Simulation summary

crystal	space group	system	method	remark	result
ScInAl₂N₄	P3m1	neutral Al vacancy (V_Al) (site 3 of 4), 48-atom simulation cell	r²SCAN	-	total magnetic moment per cell 2.999 μ_B; largest atomic spin magnetic moment 0.618 μ_B
Ga₅AlN₄P₂	P3	neutral P vacancy (V_P) (next to 1 Al and 3 Ga), 36-atom simulation cell	GGA-PBEsol	-	calculated largest energy gap near the Fermi level 0.673 eV; calculated HOMO-LUMO gap 0.000 eV
Ta₂CoAl₃	P6₃/mmc	-	SG4	-	density of states within about 0.4 eV of the Fermi energy 0.688 states/eV per atom
(010)-oriented Ca₂ZrO₄ surface	Pbam	19.6 Å thick film	r²SCAN	-	ionisation energy 5.1 eV
In₃Al₃PAs₅	Pm	Si substitutional on As (Si_As) (site 3 of 5), on 1 of 10 sublattice sites	r²SCAN	-	substitution energy E_sub 1.8 eV
LaRhGa	-	(10-10) slab, film thickness ~12 Å, plane indexed on the ordered lattice	GGA-PBEsol	-	cell length a 4.165 Å; b 7.073 Å; average nearest-neighbor distance ⟨d_NN⟩ 2.710 Å; separation of the outermost nuclei along the surface normal 10.97 Å
(001)-oriented RbHgBr₃ surface	C2/m	15.3 Å thick film	PET-OMat-S (machine-learned potential)	-	surface formation energy 0.0 J/m^2
(100)-oriented Ni₃Fe surface	P4/nmm	4.9 Å thick film	SOGGA	doubtful: it includes the strain energy of another functional's geometry	surface formation energy 2.9 J/m^2
Ta₅RhPt₄	P4/mmm	-	r²SCAN	-	density of states within about 0.2 eV of the Fermi energy 0.596 states/eV per atom
In8P5As2Sb	Amm2	neutral Sb-on-In antisite (site 2 of 4), 32-atom cell, from the pure elements	PET-OMat-S (machine-learned potential)	-	E_form 1.4 eV
ScZnGa₅	P4/mmm	neutral Zn vacancy (V_Zn), 28-atom simulation cell	GGA-PBEsol	-	density of states within about 0.4 eV of the Fermi energy 0.360 states/eV per atom
t-lanthanum orthoniobate	-	Ce substitutional on La (Ce_La), x_Ce = 10%	GGA-PBEsol	-	cell length a 5.365 Å; c lattice constant 11.48 Å; average bond length at the dopant site (8 nearest neighbors) 2.456 Å; volume change per atom -0.330 %